Crystal	Symmetry	Case	Theory	Remark	Result
dissociation of adsorbed (CH3)3CNH2 into adsorbed (CH3)3CNH and H on PF3-precovered Mo(110) (3.6 PF3 per nm²)	-	surface cell area 1.12 nm²	rev-vdW-DF2	-	N-H distance in the transition state (breaking bond) 1.37 Å; magnitude of the transition state's imaginary frequency (rigid slab) 1302 cm-1; net Bader charge on the adsorbate in the transition state -0.21 e; zero-point correction to the forward barrier -0.19 eV
α-Al2O3	R-3c	La on Al's site next to a vacancy of O, net spin 1 μB at charge -1 and 0 μB at charge -2	DD-r2SCAN	the spin is unsure; a lower electronic state was found; such values missed their lab check	relaxation energy (charge -1, from the geometry of charge -2) 1.24 eV; Huang Rhys factor (charge -1, from the geometry of charge -2) 21; effective phonon energy (charge -1, along the -1/-2 configuration coordinate) 48 meV; relaxation energy (charge -2, from the geometry of charge -1) 1.18 eV; Huang Rhys factor (charge -2, from the geometry of charge -1) 21; effective phonon energy (charge -2, along the -1/-2 configuration coordinate) 44 meV
SiO2(101) (α-cristobalite, 4.9 single silanols/nm²)	-	band of the Sn-O stretch of OH bonded to Hf and Sn (one mode per cell) at the reacting site after the step Sn-O-H* + HfCl4 → Sn-O-HfCl3* + HCl (earlier: SnCl4 binds at O-H and loses Cl as HCl, then H2O replaces the grafted group's Cl with OH, releasing HCl (three times)), cell area 1.6 nm²	PBEsol	not checked against measurements; the product may have lower forms; less sure, as it couples to atoms that were held; rough, from few k-points	infrared intensity (per cell, summed over both in-plane directions) 82 km/mol
GaMe3 adsorbed on AlN(0001), with OH on three in four of the top Al atoms and H2O on the rest	-	1.00 intact molecules per nm²	r2SCAN+rVV10	the slab has an unscreened polarization field; the surface is metastable, as it has a lower form; a bond of the surface opens	deformation energy of the surface 0.27 eV; deformation energy of the adsorbate 0.37 eV; interaction energy of the deformed adsorbate and surface -1.52 eV; nonlocal dispersion term of the adsorption energy -0.35 eV
bare Cu(111)	-	C atom (bonded to 3 H and C; one of 6 alike) of intact adsorbed Mo(NtBu)2(NMe2)2, coverage 0.67 per nm²	RPBE ΔSCF on r2SCAN+rVV10 geometries	not checked against measurements; the hole is probably overscreened in this small cell; a charge-transfer final state, so the main line may lie higher	core-level C 1s binding-energy shift (relative to C bonded to 3 H and C in gaseous Mo(NtBu)2(NMe2)2, after adding the adsorbate-free surface's work function) 0.04 eV
wurtzite AlN with 16.7% Zn and 16.7% Hf on the cation sublattice	-	Al32Zn8Hf8N48 SQS (one configuration), (0001) film strained biaxially by -1%, homogeneous +P to -P or reverse switching through the layered hexagonal structure	r2SCAN	the same calculation in r2SCAN+rVV10 missed its lab check; real films switch at far lower fields	intrinsic coercive field from the path's steepest slope (forward) 32.2 MV/cm; intrinsic coercive field from the path's steepest slope (backward) 32.3 MV/cm
m-HfO2(001) on a-SiO2	-	Hf atom (bonded to 6 O at 2.00 to 2.14 Å; 2.3 Å from the defect's centre; 4.2 Å into the monoclinic HfO2 from the interface) at an O vacancy (charge +2; 2.5 Å into the monoclinic HfO2 from the interface) in a stack	r2SCAN ΔSCF on HSE06 geometries	atoms' shifts narrowly missed their lab check; one small model of the interface; the frozen core made Hf's shifts 21% too large in test molecules	core-level Hf 4f binding-energy shift (relative to the same atom without the defect) 0.30 eV
amorphous In-Ga-Zn oxide (In:Ga:Zn = 2:1:3)	-	O atom (bonded to 1 In and 3 Zn; 3.13 Å from the defect) at an O vacancy holding one H (charge -1; as H on metal; the missing O was bonded to 2 In and 2 Zn; nearest metals Zn at 1.8 Å, Zn at 1.9 Å, In at 2.4 Å, In at 3.1 Å and Zn at 3.5 Å)	HSE06 on r2SCAN geometries	such values missed their lab check; a learned potential made the glass; the structure isn't a minimum in HSE06; it may ionize in a larger cell; metals trap two of the electrons, and in HSE06 such forms are almost never as stable as charge +1	quadrupole coupling C_Q of ¹⁷O -2.02 MHz
supported Ni5 cluster on the bare (10-10) facet of ZnO in the wurtzite (B4) structure	-	lowest-energy structure found, unreacted with the surface	rev-vdW-DF2	the same calculation in r2SCAN+rVV10 missed its lab check	energy per atom relative to the bulk metal 1.42 eV
Lu:Hf0.5Zr0.5O2 in the antipolar Pbca phase, 6.25 cation% Lu, with compensating V_O on 1.56% of O sites	-	on a (001) polar-phase template at 0% epitaxial strain, in its own energetically favored orientation, one Hf15Zr15Lu2O63 quasirandom configuration	HSE06 on r2SCAN+rVV10 geometries	not checked against measurements	highest filled level relative to the polar Pca21 film's (aligned at the anions) -0.09 eV; lowest empty level relative to the polar Pca21 film's (aligned at the anions) 0.02 eV
rutile TiO2	P42/mnm	Cr on Ti's site, charge 0, spin 1, about C2 symmetry, nucleus: Cr with 6 O at 1.76 to 2.08 Å, part of the defect and with the most spin	DD-PBE0 on HSE06 geometries	not checked against measurements	quadrupole coupling eQVzz/h of ⁵³Cr 29.6 MHz
gaseous SiH2(NH2)	-	name: amidodihydridosilicon	binary-encounter-Bethe (BEB) theory on Hartree-Fock orbitals with an ωB97M-V threshold	this method missed its lab check	peak total electron-impact ionization cross section 6.83 Å²